Compound & System & Theory & Remark & Result \\
\hline
Langmuir–Hinshelwood step cyclo[CCCH₂CH₂CCHCHCH₂](a) + O(a) → cyclo[CCCH₂CHCCHCHCH₂](a) + OH(a) over Rh(211) & - & rev-vdW-DF2 & not checked against measurements & ΔrE for separately adsorbed species -0.25 eV \\
amorphous InGaZnO_x (In/Ga/Zn molar ratio 5/1/3) & O atom (bonded to 2 In and 2 Zn at 1.96 to 2.28 Å), defect-free quenched configuration #3 & HSE06 on r²SCAN geometries & such values missed their lab check; a learned potential made the glass; the sign means little, as η is near 1 & ¹⁷O C_Q 1.70 MHz \\
low-density a-InGaZnO₄ (ρ = 5.24 g/cm³) & H atom (neighbours Zn at 1.77 Å (which has 4 O), In at 2.38 Å (5 O); nearest O at 2.29 and 2.43 Å) with the most spin in its sphere at interstitial H (charge 0; as H on metal; nearest metals Zn at 1.8 Å, In at 2.4 Å, Zn at 2.6 Å, In at 2.7 Å and Zn at 2.8 Å) & r2SCAN & a learned potential made the glass; the structure isn't a minimum in HSE06; this form is never the stable one in HSE06 & isotropic hyperfine coupling a_iso(¹H) 823 MHz; A_min(¹H) (hyperfine principal value of smallest magnitude) 819 MHz; ¹H HFCC (intermediate-magnitude principal component) 821 MHz; ¹H A-tensor principal value (largest by absolute value) 828 MHz \\
gaseous hfac⁺ & singlet, rearranged, cation of: the neutral radical of the hexafluoroacetylacetonato ligand & ωB97X-D3(BJ) & the ion is at best metastable & minimum interatomic separation between C and O 1.187 angstrom; shortest C-C distance 1.432 Å; minimum interatomic separation between C and H 1.099 angstrom; minimum interatomic separation between C and F 1.310 angstrom \\
clean Ru(0001) surface & O atom (in CH3O2S; bonded to S, and to Ru of the surface; one of 2 alike) of reacted MeSO3H (split into CH3O2S (on Ru) and OH (on Ru)), 0.99 nm⁻² coverage & r²SCAN ΔSCF on r²SCAN+rVV10 geometries & not checked against measurements; other products may be lower & core-level O 1s binding-energy shift (relative to O bonded to S in gaseous MeSO3H, after adding the adsorbate-free surface's work function) -2.52 eV; initial-state part of the O 1s shift (relative to O bonded to S in gaseous MeSO3H, after adding the adsorbate-free surface's work function) 1.04 eV; final-state (screening) part of the O 1s shift (relative to O bonded to S in gaseous MeSO3H, after adding the adsorbate-free surface's work function) -3.56 eV \\
clean cubic TaN(100) in a distorted geometry & surface Ta atom (bonded to 5 N, and to Cl of the adsorbate; 0.6 Å below the adsorbate-free surface's top heavy atom; one of 3 alike) beside reacted SiHCl3 (split into Cl2HSi (on Ta) and Cl (on Ta)), 0.65 nm⁻² coverage & r²SCAN ΔSCF on r²SCAN+rVV10 geometries & its lab check passed, but had no case like this; the thin slab distorts; the surface is metastable, as it has a lower form; the slab is probably too thin, so it may be 0.4 eV off; its calibration, in a metal, may not carry over; other products may be lower & Ta 4f7/2 core-level binding energy relative to EF (calibrated against one experimental peak) 24.03 eV \\
gaseous tetraethoxygermane (Ge(OEt)4) & O atom (bonded to C and Ge; one of 4 alike), gas phase, single molecule & r²SCAN+rVV10 & - & length of the O–C bond 1.43 angstrom; length of the O–Ge bond 1.76 angstrom \\
*CH₂N → *HCN + *H over Mo(321) & - & RPBE//rev-vdW-DF2 & not checked against measurements & ΔrE for separately adsorbed species -0.55 eV \\
an isolated pair of neutral P and S atoms & lowest electronic state found, spin-unrestricted & scalar-relativistic ωB97M-V & unlike r2SCAN's & net unpaired electron count at an internuclear distance of 0.5 Å 1 \\
gas-phase metathesis of Co(CH₂CHCH₂)(CO)₃ with SiH₃N(CH₃)₂ to form Co(N(CH₃)₂)(CO)₃ and SiH₃CH₂CHCH₂ & - & r²SCAN-D4//ωB97X-D3(BJ) & not checked against measurements; part of the path wasn't followed, so the barrier may be higher & ΔH‡ (298 K, singlet, vs. separated reactants) 177.9 kJ mol⁻¹ \\
(001)-oriented silicon (2×1 surface, bare apart from the active site) & band of the Ge-H stretch of GeH bonded to Ge and two Si (one mode per cell) at the reacting site before the step Cl* + H* → HCl(g) (at the two atoms of one dimer (Ge-Cl and Ge-H)), in-plane cell area of 2.4 nm² & r²SCAN+rVV10 & - & mean bond length ⟨r⟩ of the stretching bonds 1.534 angstrom; k∥ (Cartesian, interatomic, along the bond) 15.6 eV/Å² \\
organosilicate glass (SiCOH) with two methyl groups to three Si (modelled as Si27C18O45H54) & reaction Si-CH3 + H2S → Si-SH + CH4 of one molecule with one Si-CH3 bond, at one 1.84 Å bond picked as typical, with the attacked Si bonded to 3 O and 1 C, and the leaving C to 3 H and 1 Si at angles of 111°, 111° and 111° to the bond & r²SCAN+rVV10 & barely checked against measurements; the glass is a bond-switching model; probably about 0.2 eV too low, to judge by coupled cluster on molecules & ETS (vs. free gas + empty glass) 2.22 eV; activation barrier ΔE‡ referenced to the molecule's most stable precursor state at the bond 2.35 eV \\